Computed values

Within r2SCAN+rVV10, hexagonal FeSe in P6₃mc (remark: doubtful: it includes the strain energy of another functional's geometry) is found to have a total-energy difference E − E_P4/nmm of 233.6 meV/atom.
Within WC, BiOF in R-3m (remark: doubtful: it includes the strain energy of another functional's geometry) is found to have a total-energy difference E − E_P4/nmm of 13.22 meV/atom.
cubic WS₃ in Pm3̄m was studied in LDA (remark: doubtful), where its total-energy difference E − E_P4/nmm equals 9.34 meV/atom.
tetragonal NiFe in P4/nmm (relaxed from Cmme) was studied in PET-OMat-S (machine-learned potential), where its total-energy difference E − E_P4/nmm equals 0.00 meV/atom.
cubic WO₃ was studied in WC, where its total-energy difference E − E_P4/nmm equals 20.51 meV/atom.
Within PBEsol, rhombohedral LaOF in R-3m is found to have a total-energy difference E − E_P4/nmm of 2.14 meV/atom.
orthorhombic NiCu in Cmmm was studied in SevenNet-0 (machine-learned potential), where its total-energy difference E − E_P4/nmm equals 48.04 meV/atom.
Within EAM (force field), ZrAg in R-3m is found to have a total-energy difference E − E_P4/nmm of 2.38 meV/atom.
Within LDA, cubic GaSb in Pa3̄ (remark: doubtful: it includes the strain energy of another functional's geometry) is found to have a total-energy difference E − E_P4/nmm of -196.9 meV/atom.
rhombohedral InBi in R3̄m was studied in PBE (remark: doubtful: it includes the strain energy of another functional's geometry), where its total-energy difference E − E_P4/nmm equals 71.73 meV/atom.
NaCl-type AgI was studied in LDA (remark: doubtful: it includes the strain energy of another functional's geometry), where its total-energy difference E − E_P4/nmm equals 44.08 meV/atom.
cubic YOF in F4̄3m was studied in PBEsol, where its total-energy difference E − E_P4/nmm equals 38.61 meV/atom.
SnO in Pmn21 was studied in SevenNet-l3i5 (machine-learned potential) (remark: doubtful: it includes the strain energy of another functional's geometry), where its total-energy difference E − E_P4/nmm equals 90.05 meV/atom.
TiCd in R-3m was studied in PBE (remark: doubtful: it includes the strain energy of another functional's geometry), where its total-energy difference E − E_P4/nmm equals 167.2 meV/atom.
Pb2SSe in P4mm was studied in rev-vdW-DF2, where its total-energy difference E − E_P4/nmm equals 3.41 meV/atom.
Within LDA, cubic CoNi in Pm3̄m (remark: doubtful: it includes the strain energy of another functional's geometry) is found to have a total-energy difference E − E_P4/nmm of 171.3 meV/atom.